Calculated properties

[r2SCAN] In2O16Rb2Te6 (space group P-1): Te 5s orbital occupancy per atom = 1.3, barycentre of the filled part of the Te 5s band referenced to the valence band edge E_v = -7.99 eV, Te 5p orbital occupancy per atom = 1.9, barycentre of the filled part of the Te 5p band referenced to the valence band edge E_v = -3.98 eV, O 2p orbital occupancy per atom = 5.0, barycentre of the filled part of the O 2p band referenced to the valence band edge E_v = -2.33 eV
[r2SCAN] MgPt5Au2 intermetallic (space group I4/mmm): mean net atomic charge of Mg from Bader analysis = 1.66 e, mean net atomic charge of Pt from Bader analysis = -0.34 e, mean net atomic charge of Au from Bader analysis = 0.02 e